First-principles data

Ti2GaN (R3m) was studied in r²SCAN, where its ab-plane electron-phonon resistivity at 300 K equals 18.88 μΩ·cm, its phonon contribution to the c-axis resistivity at 300 K equals 44.26 μΩ·cm, its electron-phonon interaction constant lambda equals 0.304 and its electron MFP at 300 K equals 6.505 nm.
Within r²SCAN, Ag5In (R32) is found to have an ab-plane electron-phonon resistivity at 300 K of 5.141 μΩ·cm, a phonon contribution to the c-axis resistivity at 300 K of 4.507 μΩ·cm, an electron-phonon interaction constant lambda of 0.220 and an electron MFP at 300 K of 26.03 nm.
GaAg3 (P-6m2) (on the lattice of AuAg3) was studied in GGA-PBEsol, where its ab-plane electron-phonon resistivity at 300 K equals 6.091 μΩ·cm, its phonon contribution to the c-axis resistivity at 300 K equals 5.178 μΩ·cm, its electron-phonon interaction constant lambda equals 0.322 and its electron MFP at 300 K equals 20.84 nm.
CaHfNi2 (P4/mmm) was studied in r²SCAN, where its ab-plane electron-phonon resistivity at 300 K equals 11.64 μΩ·cm, its phonon contribution to the c-axis resistivity at 300 K equals 20.72 μΩ·cm, its electron-phonon interaction constant lambda equals 0.251 and its electron MFP at 300 K equals 9.441 nm.